Simulation summary

## O vacancy in amorphous Ga–Zn–O with a cation ratio Ga:Zn of 1:2, Δμ = 0 relative to ½O2, EF = CBM, sample 2 with 156 atoms
r²SCAN results
remark: a learned potential made the glass; not checked against measurements; corrected for the glass's own relaxation
combined formation (lowest) and long-range migration energy, E_f + Eb, in the +2 charge state: 4.22 eV

## hydrogen interstitial defect in amorphous In-Ga-Zn oxide of metal composition In:Ga:Zn = 2:2:1, Δμ = 0 relative to ½H2, EF = CBM, sample 5 with 168 atoms
HSE06 (relaxed in HSE06) results
remark: a learned potential made the glass; the activation energy is too high, to judge by measurements
combined formation (lowest) and long-range migration energy, E_f + Eb, in the +1 charge state: 0.16 eV

## interstitial H in amorphous In-Ga oxide (In:Ga = 1:5), 180-atom sample no. 4, Fermi level at the conduction band minimum, against ½H2
HISS results
remark: a learned potential made the glass; the activation energy is too high, to judge by measurements
combined formation (lowest) and long-range migration energy, E_f + Eb, in the +1 charge state: 1.30 eV

## H interstitial in an amorphous Ga-Zn mixed oxide (Ga:Zn = 2:1 by moles of metal), Δμ = 0 relative to ½H2, EF = CBM, sample 7 with 168 atoms
HSE06 (relaxed in HSE06) results
remark: a learned potential made the glass; the activation energy is too high, to judge by measurements
combined formation (lowest) and long-range migration energy, E_f + Eb, in the +1 charge state: 0.99 eV

## O vacancy in amorphous In–Zn–O with a cation ratio In:Zn of 1:2, Δμ = 0 relative to ½O2, EF = CBM, sample 7 with 156 atoms
DD-PBE0 results
remark: a learned potential made the glass; not checked against measurements; the highest saddle's energy is only estimated
combined formation (lowest) and long-range migration energy, E_f + Eb, in the +2 charge state: 3.21 eV

## H interstitial in an amorphous In-Ga mixed oxide (In:Ga = 1:2 by moles of metal), Δμ = 0 relative to ½H2, EF = CBM, sample 2 with 180 atoms
HSE06 (relaxed in HSE06) results
remark: a learned potential made the glass; the activation energy is too high, to judge by measurements
combined formation (lowest) and long-range migration energy, E_f + Eb, in the +1 charge state: 0.61 eV

## oxygen vacancy in amorphous In–Ga–Zn–O (In:Ga:Zn = 2:1:3), Δμ = 0 relative to ½O2, EF = CBM, sample 2 with 162 atoms
HISS results
remark: a learned potential made the glass; not checked against measurements; corrected for the glass's own relaxation
combined formation (lowest) and long-range migration energy, E_f + Eb, in the +2 charge state: 3.80 eV

## interstitial H in amorphous In2O3, 180-atom sample no. 5, Fermi level at the conduction band minimum, against ½H2
r²SCAN results
remark: a learned potential made the glass; the activation energy is too high, to judge by measurements
combined formation (lowest) and long-range migration energy, E_f + Eb, in the +1 charge state: -0.41 eV

## hydrogen interstitial defect in amorphous In-Ga-Zn oxide of metal composition In:Ga:Zn = 1:3:2, Δμ = 0 relative to ½H2, EF = CBM, sample 4 with 168 atoms
HSE06 results
remark: a learned potential made the glass; the activation energy is too high, to judge by measurements
combined formation (lowest) and long-range migration energy, E_f + Eb, in the +1 charge state: 0.59 eV

## oxygen vacancy in amorphous In–Ga–Zn–O (In:Ga:Zn = 2:1:1), Δμ = 0 relative to ½O2, EF = CBM, sample 3 with 171 atoms
HSE06 (relaxed in HSE06) results
remark: a learned potential made the glass; not checked against measurements; the highest saddle's energy is only estimated
combined formation (lowest) and long-range migration energy, E_f + Eb, in the +2 charge state: 3.19 eV

## oxygen vacancy in amorphous In–Ga–Zn–O (In:Ga:Zn = 5:1:6), Δμ = 0 relative to ½O2, EF = CBM, sample 2 with 162 atoms
DD-PBE0 results
remark: a learned potential made the glass; not checked against measurements; corrected for the glass's own relaxation
combined formation (lowest) and long-range migration energy, E_f + Eb, in the +2 charge state: 3.71 eV

## low-density a-InGaZnO4 containing one V_O, ρ = 5.24 g cm⁻³, Δμ = 0 relative to ½O2, EF = CBM, sample 7 with 168 atoms
HSE06 results
remark: a learned potential made the glass; not checked against measurements; corrected for the glass's own relaxation; a lower path may be missing
combined formation (lowest) and long-range migration energy, E_f + Eb, in the +2 charge state: 3.98 eV

## hydrogen interstitial defect in amorphous In-Ga-Zn oxide of metal composition In:Ga:Zn = 1:4:1, sample-averaged, Fermi level at the conduction band minimum (n-type limit), ½H2 reference
DD-PBE0 results
remark: a learned potential made the glass; the activation energy is too high, to judge by measurements
combined formation (lowest) and long-range migration energy, E_f + Eb, in the +1 charge state: 1.25 eV

## hydrogen interstitial defect in amorphous In-Ga-Zn oxide of metal composition In:Ga:Zn = 3:1:2, Δμ = 0 relative to ½H2, EF = CBM, sample 6 with 168 atoms
HSE06 (relaxed in HSE06) results
remark: a learned potential made the glass; the activation energy is too high, to judge by measurements; the highest saddle's energy is only estimated; corrected for the glass's own relaxation
combined formation (lowest) and long-range migration energy, E_f + Eb, in the +1 charge state: 0.01 eV

## oxygen vacancy in amorphous In–Ga–Zn–O (In:Ga:Zn = 3:2:1), Δμ = 0 relative to ½O2, EF = CBM, sample 7 with 174 atoms
HSE06 results
remark: a learned potential made the glass; not checked against measurements
combined formation (lowest) and long-range migration energy, E_f + Eb, in the +2 charge state: 3.30 eV

## O vacancy in amorphous Ga–Zn–O with a cation ratio Ga:Zn of 1:1, Δμ = 0 relative to ½O2, EF = CBM, sample 8 with 162 atoms
r²SCAN results
remark: a learned potential made the glass; not checked against measurements
combined formation (lowest) and long-range migration energy, E_f + Eb, in the +2 charge state: 4.63 eV